DFT results

Within RPBE//r2SCAN+rVV10, the removal of one surface atom as GeO(g) on Ge(110), with one H on each top Ge atom, after adsorbing 1.5 O per nm² (1.36 nm² cell) (remark: not checked against measurements; an upper bound) is found to have an E_rem, lowest value among the sites found, any ligands sourced from the surface of 2.48 eV. Within r2SCAN+rVV10, the removal of one surface atom as SiO(g) on O/Si0.5Ge0.5(100)-p(2×2) (buckled dimers) at 3.3 O nm⁻², from the clean surface (1.23 nm² surface cell) (remark: not checked against measurements; a rebuilt layer, which a real surface needn't reach; an upper bound; one random arrangement of the alloy) is found to have an E_rem, lowest value among the sites found, any ligands sourced from the surface of 3.73 eV. The removal of one surface atom as GaCl3(g) on initially bare amorphous InGaZnO4, after adsorbing 12.0 HCl per nm² (1.16 nm² cell) was studied in r2SCAN+rVV10 (remark: not checked against measurements; a rebuilt layer, which a real surface needn't reach; an upper bound; one patch of a glass that a learned potential made), where its E_rem, lowest value among the sites found, any ligands sourced from the surface equals 3.35 eV. The removal of one surface atom as NH3(g) on slab of AlN(0001) passivated with OH on ¾ of its uppermost Al atoms and H2O on the remaining ¼, at an added HF coverage of 6.0 per nm² (1.00 nm² surface cell) was studied in r2SCAN+rVV10 (remark: not checked against measurements; a rebuilt layer, which a real surface needn't reach; an upper bound; the polar slab has an unscreened field; the starting surface has a lower form), where its E_rem, lowest value among the sites found, any ligands sourced from the surface equals 0.87 eV.